Computed values

## Ba4RbSb3O in I4/mcm, vacant Sb site
the study of a defect in HSE06 (with r2SCAN+rVV10's lattice and size correction) results
defect's acceptor level by HSE06, above the valence-band top: 1.19 eV
distance of the Sb vacancy's deepest level from a band edge, by HSE06: 0.37 eV
defect's donor level by HSE06, below the conduction-band bottom: 0.37 eV

## D03-ordered AlFe3(110)
DFT-r2SCAN results
adsorption energy of H by r2SCAN: -0.77 eV
adsorption energy of S by r2SCAN: -2.51 eV
adsorption energy of H less that of S by r2SCAN: 1.73 eV

## In2Ba2O5 in Ima2
r2SCAN (on a learned potential's structures, which DFT didn't relax again where its forces were small, with any size correction from that potential's own relaxations) results
migration barrier for interstitial H in all three directions: 0.833 eV

## K16Na16HfO3(TeO3)15 in P3
DFT-r2SCAN results
energy of formation: -1.65 eV/atom

## In2SeS2(100) in I41md
r2SCAN+rVV10 results
surface energy: 0.58 J/m2

## MoK2O4 in C2/m
G0W0 with the Bethe-Salpeter equation (from r2SCAN) results
remark: estimated for the indirect exciton, with the direct one at 4.63 eV
theoretical optical gap by G0W0 and the Bethe-Salpeter equation: 4.41 eV

## SnPdLi4 in P3m1
DFT-r2SCAN results
net moment: 0.00 μB/atom

## CaY2S4 in Pnma
DFT-HSE06 results
theoretical least direct gap: 2.46 eV
theoretical band gap with spin-orbit coupling: 2.46 eV
density: 3.47 g/cm³
energy above competing phases: 4 meV/atom
measured: density = 3.48 g/cm³ (Yb3S4 type, low-temperature modification, X-ray)

## Sr7CuZr8B16O48 in P1
r2SCAN0 results
density: 4.12 g/cm³
energy above competing phases: 31 meV/atom

## V2BN in Cmcm
DFT-r2SCAN results
theoretical band gap: 0.00 eV

## GeTeS in P21/c
DFT-HSE06 results
theoretical least direct gap: 1.99 eV

## PtCa2Sr in Cmcm
r2SCAN+rVV10 results
volume: 32.4 Å³/atom

## CdHg2Te3 in Cc, interstitial F
r2SCAN+rVV10 results
binding energy of one added F atom: 2.20 eV
volume that one added F atom takes up: -4.2 Å³
change of the cell's net moment with one F atom added: 0.00 μB

## wurtsalt ZrZnN2
HSE06+D3 results
energy of formation: -1.10 eV/atom

## ZrCuKS3 in Cmcm
DFT-HSE06 results
energy of formation: -1.44 eV/atom

## WGdO4Cl in C2/m
r2SCAN+U results
volume: 17.9 Å³/atom

## M'-TaTbO4
DFT-r2SCAN results
remark: 4f moments left out
net moment: 0.00 μB/atom

## BiGdSrBaO6 in P-1
r2SCAN+rVV10 results
bulk modulus: 129 GPa

## MgSb2Te4 in R-3m
DFT-r2SCAN results
energy of the cheapest swap of two unlike atoms: -0.04 eV

## Ba2Si5N8 in Pmn21
DFT-r2SCAN results
electronic permittivity by r2SCAN: 4.61

## half-Heusler BiNiSc in F-43m
DFT-r2SCAN results
density: 8.67 g/cm³
energy above competing phases: -136 meV/atom
cohesive energy: 4.36 eV/atom

## SnSc16Ca7Se32(22-1) in C2/m
DFT-r2SCAN results
surface energy: 0.42 J/m2

## Cu2RhSr2 in Immm
DFT-r2SCAN results
shear modulus: 23 GPa
Young's modulus: 62 GPa

## ordered Zr0.125Ti0.875C2O6 in P-1
r2SCANh results
theoretical band gap with spin-orbit coupling: 3.28 eV
density: 2.72 g/cm³
energy above competing phases: 37 meV/atom

## In3Pd2Sc3 in P-62m
DFT-r2SCAN results
bulk modulus: 93 GPa

## Sr2BaO3 in P-3m1, substrate: GaN(0001)
DFT-r2SCAN results
strain at the best simple match to GaN(0001): 14.7 %
strain at the best match to GaN(0001) that keeps its symmetry: 1.5 %
strain at the best simple match to GaN(0001) that keeps its symmetry: 14.7 %
smallest cell that fits GaN(0001) within 2%: 35 Å²

## BeSO4 in I-4
DD-r2SCANH results
theoretical band gap: 12.07 eV

## Mo2MgLa4O12 in C2/m
r2SCAN+U results
volume: 14.6 Å³/atom

## Ti3N in R-3c
DFT-r2SCAN results
volume: 13.8 Å³/atom

## BiLa2Te(10-17) in R-3m
r2SCAN+rVV10 results
work function: 3.15 eV

## Sn5O6 in P21/c
DFT-HSE06 results
theoretical least direct gap: 2.28 eV
theoretical band gap with spin-orbit coupling: 2.16 eV

## Si19Te8(0001) in R3c
DFT-r2SCAN results
remark: may be polar
surface energy: 0.73 J/m2